Calculated properties

DFT (LDA) gives Ag2SnGeSi2P6 (P1) (ordered, space group P1, 57% unlike pairs) (remark: doubtful: it includes the strain energy of another functional's geometry) an E_rel (reference: P1 ordering, 71% unlike pairs) of 1.670 meV per atom.
PET-MAD-S 1.6 (machine-learned potential) gives Sn4Ge4SeSTe6 (P-1) a V/N of 28.2 Å3/atom.
PET-OMAD-S (machine-learned potential) predicts that HgZn2S2Te (P3m1) (remark: without LO-TO splitting) has a highest-frequency Γ mode without LO–TO splitting of 324 1/cm.
DFT (r2SCAN) gives WV2C (Cmcm) (+3% uniaxial strain along [100], other dimensions held) an average distance from each atom to its closest neighbor of 2.241 Å, a shortest V–X distance (X in the first shell) of 2.181 Å and a longest V–neighbour distance in the first coordination sphere of 2.422 Å.
rSCAN gives Co3Cu (P-6m2) (-1.6% biaxial strain in the (0001) plane) a computed bandgap energy of 0.00 eV.
PET-MAD-S 1.6 (machine-learned potential) gives CaSiCl6 (Fm-3m) a Voigt–Reuss–Hill shear modulus of 8.81 GPa, an aggregate Young's modulus Y (VRH) of 24.12 GPa, a single-crystal elastic constant C11 of 71.41 GPa, a single-crystal elastic constant C12 of 10.37 GPa, a single-crystal elastic constant C44 of 2.48 GPa and a Poisson's ratio (Hill) of 0.369.
DFT (LDA) gives Lu2IrCo (P4/mmm) an enthalpy of formation of -0.58 eV/atom.
DFT (r2SCAN) gives Y2TiAg6 (P6/mmm) (remark: doubtful: it includes the strain energy of another functional's geometry) an enthalpy of formation of -0.06 eV/atom.
DFT (LDA) predicts that neptunium monoselenide (NpSe) (Pm-3m) has a computed bandgap energy of 0.00 eV.
DFT (LDA) gives C2H14F4O5TeZr (P-1) (remark: doubtful) a conduction-band effective mass of 4.10 m₀.
M06-SX predicts that As4S2TeSeCl4 (Cm) has a computed bandgap energy of 1.93 eV.
r²SCAN+rVV10 gives CdI3 (C2) (+0.8% (100) biaxial strain) an energy at which optical absorption first reaches 10 per micrometre of 2.512 eV, a power reflection coefficient at 589 nm of 20.46 %, a RI at 589 nm of 2.652, an extinction coefficient at 589 nm of 0.003, a RI at 193 nm of 2.059 and an extinction coefficient at 193 nm of 0.905.
r²SCAN+D3(BJ) predicts that C6H7NS3 (P2_1/m) (remark: doubtful) has a hole conductivity effective mass (directional harmonic mean) of 1.654 m₀.
WC gives Zr2VNi4Si4 (Imm2) a net spin moment of 0.08 μ_B/atom.
PET-OMat-S (machine-learned potential) predicts that MnFe8Pd2Ni (Pmm2) has a lowest zone-center optical phonon frequency (negative if imaginary) of 83.07 1/cm.
hybrid DFT (HSE06) gives WAs (Pnma) (+1% (001) biaxial strain) a density of states within about 0.2 eV of the Fermi energy of 0.292 states/eV per atom, an E(ε) − E(0) of 2.637 meV per atom and an average in-plane stress (σ_xx + σ_yy)/2 (tensile > 0) of 2.515 GPa.